* gaseous Ru(C2H4), name: (ethylene)ruthenium: binary-encounter-Bethe (BEB) theory on G0W0 levels//ωB97X-D3(BJ) (remark: not checked against measurements) total electron-impact ionization cross section at 8 eV 0.378 Å², total electron-impact ionization cross section at 10 eV 1.66 Å², total electron-impact ionization cross section at 12 eV 3.13 Å², total electron-impact ionization cross section at 15 eV 5.27 Å², total electron-impact ionization cross section at 20 eV 8.38 Å², total electron-impact ionization cross section at 30 eV 12.2 Å²
* gaseous W(PF3)3, name: tris(trifluorophosphine)tungsten: binary-encounter-Bethe (BEB) theory on G0W0 levels//ωB97X-D3(BJ) (remark: not checked against measurements) total electron-impact ionization cross section at 70 eV 23.7 Å², total electron-impact ionization cross section at 100 eV 24.5 Å², total electron-impact ionization cross section at 200 eV 21.4 Å², total electron-impact ionization cross section at 500 eV 13.7 Å², total electron-impact ionization cross section at 1000 eV 8.59 Å²
* Al2O3/SiO2 on Si(001), Si dangling bond (backed by three Si) (charge 0; spin moment 1 μB; 0.5 Å into the Si from the Si/SiO2 interface at the channel's upper face; nearest its centre are Si at 0.0 Å, Si at 2.4 Å and Si at 2.4 Å) in a stack: PBEsol on HSE06 geometries (remark: atoms' shifts narrowly missed their lab check; one small model of the interface) defect-induced initial-state O 1s CLS of a single atom at 4.2 Å from the centre of the defect -0.01 eV
* antiparallel bilayer of CdI2-type ZnCl2 on PtS2 sliding from AbC AcB to AbC BaC stacking, sites lettered from the bottom, anions in capitals, strained to a common lattice: optB86b-vdW (remark: not checked against measurements; this method probably binds layers somewhat too strongly) interlayer adhesion energy in AbC AcB stacking 18.40 meV/Å^2, interlayer sliding energy barrier E_b from AbC AcB stacking order 13.03 meV per unit cell, areal sliding energy barrier out of AbC AcB stacking 1.199 meV/Å^2, interlayer sliding energy barrier E_b from AbC BaC stacking order 12.25 meV per unit cell
* the first transition state in the aqueous cleavage of the Si-Ge bond of Si(OH)3-Ge(SiH3)3 (a cluster model of SiGe) by OH⁻, 3 further explicit waters, etchant at 1 mol/L, associative path; at this point: Si-O forms and H transfer: B3LYP-D4/C-PCM Si–Ge distance to the leaving group 2.390 Å, magnitude of the imaginary wavenumber 196 cm-1, r(Si–O, forming) 2.359 Å, angle θ between the incipient bond and the bond to the leaving group (LG) 83 deg
* pre-reaction complex of the gas-phase protolysis InF3 + HN(CH3)2 → In(N(CH3)2)F2 + HF, singlet: ωB97X-D3(BJ) d(H–F) for the bond formed by the reaction 3.35 Å, Mayer bond index of the H-F bond that the reaction creates 0.00
* beta-silicon nitride, Os substituting for Si, charge +2, spin 1, about Cs symmetry, nucleus: N with 2 Si at 1.76 to 1.79 Å and 1 Os at 1.86 Å, 1.86 Å from the atom with the most spin, mean of 2 alike: DD-PBE0 on HSE06 geometries (remark: the ground state is unsure) isotropic part of the nitrogen-14 hyperfine tensor 2.11 MHz, ¹⁴N anisotropic hyperfine constant b (A∥ = a + 2b) 4.85 MHz, net unpaired spin inside the atomic Voronoi polyhedron 0.214 electrons
* single hafnium atom on the (0001) face of osmium: GGA-PBEsol (remark: the same calculation in r2SCAN+rVV10 missed its lab check on barriers) hopping barrier along the easiest diffusion direction 0.441 eV
* monoclinic HfO2 in P21/c, Mg on Hf's site next to Sc on Hf's site, charge 0, spin 1/2, about C1 symmetry, nucleus: O with 1 O at 1.33 Å, 1 Sc at 2.28 Å, 1 Hf at 2.30 Å and 1 Mg at 2.44 Å, with the most spin: DD-PBE0 on HSE06 geometries isotropic part of the ¹⁷O hyperfine tensor -42.1 MHz, uniaxial hyperfine constant b of the oxygen-17 nucleus (A∥ = a + 2b) -77.3 MHz, net unpaired spin inside the atomic Voronoi polyhedron 0.430 electrons
* wurtzite aluminum nitride, S–B complex (S_N–B_Al), charge 0, spin 1/2, about Cs symmetry, nucleus: Al with 4 N at 1.90 to 1.93 Å, 3.12 Å from the atom with the most spin, mean of 2 alike: DD-PBE0 on HSE06 geometries (remark: this charge is never the stable one; the isotropic part lacks core polarization) isotropic hyperfine parameter a for ²⁷Al 26.0 MHz, axial part b of the aluminum-27 hyperfine interaction (A∥ = A_iso + 2b) 1.69 MHz
* Ni(CO)4 at Ni-terminated Ni2Si(100) (δ phase, b < a < c axis convention) precovered by 5.7 CH3 per nm², 1.05 nm² cell: rev-vdW-DF2 (remark: a rough estimate, and no saddle; the path's top lies elsewhere) energy for the molecule to squeeze through the adlayer, with the gas-phase molecule as zero 0.35 eV
* interstitial H near the Al2O3/Al0.25Ga0.75N(0001) interface, 0.9 Å into the Al0.25Ga0.75N from interface 2, the N face, (000-1), of Al0.25Ga0.75N against Al2O3, bonded to 1 N at charge +1, bonded to 2 Al at charge -1: HSE (remark: one site in one model; the H stays a proton, with its electrons on the stack's own atoms; this method missed its lab check) Fermi contact coupling of 69Ga at the atom carrying the most spin, charge state 0 2090.2 MHz
* amorphous oxide with a metal composition of In:Ga:Zn = 1:2:1, O atom (bonded to 1 In and 2 Ga; 1.92 Å from the defect) at interstitial H (charge -1; as a hydroxyl; nearest metals Ga at 2.3 Å, Ga at 2.4 Å, In at 2.5 Å, Ga at 2.6 Å and In at 2.9 Å): HSE06 on r²SCAN geometries (remark: such values missed their lab check; a learned potential made the glass; metals trap two of the electrons, and in HSE06 such forms are almost never as stable as charge +1; includes a lasting rearrangement of the glass) ¹⁷O quadrupolar coupling constant C_Q 5.47 MHz
* Al2SbAs in #115, Hf substituting for Al, an ordered alloy: r²SCAN+rVV10 number of unpaired spins in charge state +1 0.0, number of unpaired spins in charge state 0 1
* cyclo[CH(SiI)CHCHCHCH] adsorbed on Si/Ti-terminated C54-TiSi2(131) (axes a < b < c): rev-vdW-DF2 (remark: this method missed its lab check) formation energy referenced to gas-phase HI, SiH4, CH4 and H2 2.77 eV
* TiRu in #221, vacancy-assisted Ir migration, on Ru's site, paired with a vacancy of Ru: PBEsol on r²SCAN geometries (remark: not checked against measurements; an upper bound; activation energies built on it missed their lab check) E_m (3D) 4.53 eV, energy of the highest solute–vacancy exchange transition state above the lowest-energy solute–vacancy pair 3.89 eV